{"compound": "Ti2Mo2CN3", "space_group": "P3m1", "system": "-1.5% uniaxial strain along [0001]", "method": "DFT (PBE)", "volume [Å³ per atom]": 10.0}
{"compound": "WMoTe4", "system": "sheet, -0.8% biaxial strain in its plane", "method": "DFT (PBE)", "electron affinity [eV]": 3.63}
{"compound": "monoclinic IrTe2 (iridium ditelluride)", "space_group": "C2/m, No. 12", "method": "r2SCAN+rVV10", "remark": "doubtful: it includes the strain energy of another functional's geometry", "energy of formation [eV per atom]": -0.36}
{"compound": "hexagonal TaScGeO", "space_group": "P-6m2, No. 187", "method": "TPSS", "remark": "doubtful: it includes the strain energy of another functional's geometry", "energy of formation [eV per atom]": -1.13}
{"compound": "monoclinic ordered Ga1.5Al0.5O3", "space_group": "Cm, No. 8", "method": "WC", "mean electron mass [electron masses]": 0.26}
{"compound": "rhombohedral Ga2PtIrSc4", "space_group": "R-3m, No. 166", "system": "-0.8% biaxial strain parallel to (0001)", "method": "PET-OMat-S (machine-learned potential)", "energy relative to the unstrained cell [meV/atom]": 1.413, "mean in-plane stress, positive in tension [GPa]": -1.574}
{"compound": "monoclinic ordered Ge0.2Si0.8C", "space_group": "Cm, No. 8", "system": "+3% uniaxial deformation along [010], cell otherwise fixed", "method": "RPBE+D3", "remark": "doubtful: it includes the strain energy of another functional's geometry", "energy relative to the unstrained cell [meV/atom]": 7.706}
{"compound": "GeSnSSe3", "system": "sheet, on the lattice of TiSnSSe3", "method": "HSEsol", "remark": "doubtful: the step to a band edge, which was taken from another method's bands, may not hold here", "calculated band gap [eV]": 0.54}
{"compound": "tetragonal SnMgO2", "space_group": "P4mm, No. 99", "method": "r2SCAN meta-GGA", "remark": "doubtful: it includes the strain energy of another functional's geometry", "energy of formation [eV per atom]": -1.97}
{"compound": "tetragonal ordered CsIn0.5Ga0.5Se2", "space_group": "I-42m, No. 121", "method": "DFT (PBEsol)", "hole mass (harmonic mean over directions) [m_e]": 0.552, "shear modulus (Hill average) [GPa]": 11.60, "Young's modulus (Hill average) [GPa]": 29.63, "elastic constant C11 [GPa]": 36.93, "elastic constant C12 [GPa]": 11.02}
{"compound": "monoclinic Sn8Pd5Au3", "space_group": "Pm, No. 6", "method": "DFT (PBEsol)", "mean distance from the Pd site to its 8 nearest neighbours [Å]": 2.746}
{"compound": "cubic HfO2", "space_group": "Fm-3m", "system": "at 6 GPa", "method": "DFT-LDA", "hole mass (harmonic mean over directions) [m_e]": 0.710}